Formula, Symmetry, System, Method, Remark, Result
BeK₄P₂, #166, "(112̄0)-oriented surface, film thickness 13.8 Å", DFT-r2SCAN, -, ionization energy 2.73 eV
NbGeAs, #129, "(100)-oriented surface, film thickness 8.9 Å", DFT (LDA), doubtful: it includes the strain energy of another functional's geometry, surface energy 1.83 J/m²
Mo₆Ta, #148, -, DFT-PBEsol, -, volume 15.6 Å³ per atom
La5P4S, I4/mmm, "(110) surface, 11.9 Å film", DFT-HSE06, -, work function 2.93 eV
SnNi₂Y₂, #71, -, r²SCAN+rVV10, -, density of states within about 0.2 eV of the Fermi level 0.665 states/eV per atom
Sn₃In₅Cu₄, #121, -, DFT-PBEsol, -, density of states within about 0.4 eV of the Fermi level 0.342 states/eV per atom
ordered Mg₀.₅Hg₀.₂₅Zn₀.₂₅S, #121, "(100)-oriented surface, film thickness 8.5 Å", DFT-r2SCAN, -, electron affinity 4.17 eV
Sc2MoO6, P42/mnm, "(001) surface, 18.5 Å film", DFT-HSE06, -, mean distance to the nearest neighbour 1.927 Å; distance between the film's outermost nuclei 16.75 Å; shortest distance between two atoms 1.829 Å
RhAgF₄, #15, -, DFT-HSE06, -, calculated widest gap near the Fermi level 3.030 eV; calculated gap between filled and empty levels 3.030 eV
CuMgCa, #157, "neutral interstitial Ca (Caᵢ), cell size N_atoms = 27", DFT-r2SCAN, -, density of states within about 0.4 eV of the Fermi level 0.562 states/eV per atom
ZrSrSe₃, #62, "(010)-oriented surface, film thickness 7.9 Å", DFT-PBEsol, -, surface energy 0.60 J/m²
Ba2La2NiTe2O12, R-3, "neutral La-on-Te antisite, 38-atom cell, from the pure elements", DFT-r2SCAN, -, formation energy 0.20 eV
Ir2PtCo3, P4/mmm, -, DFT-PBEsol, -, density of states within about 0.4 eV of the Fermi level 1.321 states/eV per atom; spin polarisation near the Fermi level -10.71 %; shear modulus (Hill average) 164.7 GPa; Young's modulus (Hill average) 414.1 GPa; elastic constant C11 563.4 GPa; elastic constant C12 121.2 GPa
Hf5Te4, I4/m, "Cl substituting for Te, 1 in 12", optPBE-vdW, -, density of states within about 0.4 eV of the Fermi level 0.571 states/eV per atom
RhTaBaO₆, #149, "Cl substituting for O (Cl(O)), Cl doping level: 16.7%", HISS, -, calculated gap between filled and empty levels 2.770 eV; net spin moment of the cell 1 μB; largest spin moment on one atom 0.632 μB
Ir₄Ta₂ScYSb₂P₂, #6, -, DFT-r2SCAN, -, formation energy -0.85 eV per atom
ordered In₀.₅Ga₀.₅S₀.₂₅Se₀.₇₅, #156, -, rev-vdW-DF2, -, calculated widest gap near the Fermi level 0.485 eV; calculated gap between filled and empty levels 0.485 eV
Cu₃IrMg₄, #123, "neutral vacant Mg site (Va(Mg)), relative to the pure elements, supercell of 32 atoms", PET-OMat-S (machine-learned potential), -, formation energy 1.70 eV
A15 IrNb₃, -, "Sb substituting for Ir (Sb(Ir)), substitution level 1/8", DFT-r2SCAN, -, density of states within about 0.4 eV of the Fermi level 0.735 states/eV per atom
PtCoZr₄, #124, -, PET-OMat-S (machine-learned potential), -, elastic constant C44 32.31 GPa; Poisson's ratio (Hill average) 0.386; longitudinal speed of sound in a polycrystal 4.248 km/s; transverse speed of sound in a polycrystal 1.833 km/s; elastic Debye temperature 229.2 K
ordered In₀.₂₅Ga₀.₇₅Te₀.₂₅Se₀.₇₅, #1, "P substituting for Se (P(Se)) (site 6 of 6), substitution level 1/12", rVV10, -, lattice constant a 4.014 Å; lattice constant b 6.927 Å; lattice constant c 16.53 Å; mean distance from the doped site to its 3 nearest neighbours 2.528 Å; change in volume per atom -1.304 %
Au3Cu8, C2/m, "neutral Au vacancy (next to 12 Cu), 33-atom cell, Au-rich", DFT-HSE06, doubtful: it includes the strain energy of another functional's geometry, formation energy 1.37 eV
full-Heusler SnRu₂Mn, -, -, r²SCAN+rVV10, not the ground state, volume 14.8 Å³ per atom
PtFe₂, -, "(001) surface slab, ~11 Å thick", DFT-HSE06, -, magnetic moment 2.28 μB per atom